Computed values

SnMoS3Te (P3m1) by DFT-LDA -> density of electronic states g(E) within roughly 0.2 eV on either side of the Fermi level 0.149 states/eV per atom
TaFePtPd (I-4m2, No. 119), biaxial ε_∥ = +2%, (001) plane by r2SCAN meta-GGA -> density of electronic states g(E) within roughly 0.2 eV on either side of the Fermi level 0.778 states/eV per atom, average v_F 2.797 10⁵ m/s, spin polarisation of the electronic states near the Fermi level -49.72 %, maximum local spin moment 2.649 Bohr magnetons, strain energy 10.85 meV atom⁻¹, ⟨σ_∥⟩ (tension positive) 5.228 GPa
Ti4AuZn (P4/mmm, No. 123), at the lattice parameters of Ti4NiZn by r2SCAN meta-GGA -> density of electronic states g(E) within roughly 0.2 eV on either side of the Fermi level 0.561 states/eV per atom, directionally averaged bare plasma frequency 3.473 eV, ω_p (basal plane) 3.711 eV, Drude plasma energy ħω_p along the c axis 2.939 eV, direction-averaged ρλ 14.98 10⁻¹⁶ Ω m², (ρλ)_ab 13.07 10⁻¹⁶ Ω m²
TaRu3Al2 (Cmmm, No. 65) by DFT (PBEsol) -> density of electronic states g(E) within roughly 0.2 eV on either side of the Fermi level 0.349 states/eV per atom, Voigt–Reuss–Hill shear modulus 121.2 GPa, Young's modulus E in the Hill approximation 311.6 GPa, directionally averaged bare plasma frequency 4.363 eV, direction-averaged ρλ 15.76 10⁻¹⁶ Ω m², polycrystalline Poisson's ratio ν (Hill average) 0.285
Pt4GaGe (P4/mmm, No. 123) by r2SCAN meta-GGA -> density of electronic states g(E) within roughly 0.2 eV on either side of the Fermi level 0.161 states/eV per atom, directionally averaged bare plasma frequency 5.950 eV, ω_p (basal plane) 5.957 eV, Drude plasma energy ħω_p along the c axis 5.937 eV, direction-averaged ρλ 17.92 10⁻¹⁶ Ω m², (ρλ)_ab 17.91 10⁻¹⁶ Ω m²
Cu2AgAu (P2/m, No. 10) by DFT-LDA -> density of electronic states g(E) within roughly 0.2 eV on either side of the Fermi level 0.297 states/eV per atom, average v_F 10.31 10⁵ m/s
RuO2 (P42/mnm), +2.25% shear strain between [100] and [001] by rMS-RPBEl -> density of electronic states g(E) within roughly 0.2 eV on either side of the Fermi level 0.505 states/eV per atom, strain energy 2.001 meV atom⁻¹, σ_shear 2.667 GPa
HfZr2CN2 (Imm2, No. 44) by r2SCAN meta-GGA -> density of electronic states g(E) within roughly 0.2 eV on either side of the Fermi level 0.269 states/eV per atom, directionally averaged bare plasma frequency 6.841 eV, direction-averaged ρλ 9.785 10⁻¹⁶ Ω m²
TiIn6 (Fm-3m, No. 225), at the lattice parameters of ZrIn6 by DFT (PBEsol) -> density of electronic states g(E) within roughly 0.2 eV on either side of the Fermi level 0.653 states/eV per atom
rock-salt silicon monotelluride by r2SCAN+rVV10 -> density of electronic states g(E) within roughly 0.2 eV on either side of the Fermi level 0.237 states/eV per atom, average v_F 7.260 10⁵ m/s, energy difference ΔE with respect to the Cmc21 phase 277.8 meV atom⁻¹
TiPtAuLi (I-4m2, No. 119) by AM05 -> density of electronic states g(E) within roughly 0.2 eV on either side of the Fermi level 0.683 states/eV per atom, average v_F 4.832 10⁵ m/s
CaZn3Ga (I4mm, No. 107) by WC -> density of electronic states g(E) within roughly 0.2 eV on either side of the Fermi level 0.380 states/eV per atom
LaTiAs (P4/nmm, No. 129) by SCAN -> density of electronic states g(E) within roughly 0.2 eV on either side of the Fermi level 0.860 states/eV per atom
ZrNi2Al (P63/mmc, No. 194) by WC -> density of electronic states g(E) within roughly 0.2 eV on either side of the Fermi level 0.708 states/eV per atom
ordered Sr0.5Ca0.5N2 (C2, No. 5), +1% [010] uniaxial strain by DFT (PBEsol) -> density of electronic states g(E) within roughly 0.2 eV on either side of the Fermi level 0.430 states/eV per atom, strain energy 0.299 meV atom⁻¹, uniaxial stress (tension positive) 0.604 GPa
SrPt2Hg3 (P6/mmm, No. 191), +2.25% shear deformation between [0001] and [11-20] by HSE06 hybrid DFT -> density of electronic states g(E) within roughly 0.2 eV on either side of the Fermi level 0.357 states/eV per atom, strain energy 1.322 meV atom⁻¹, σ_shear 0.790 GPa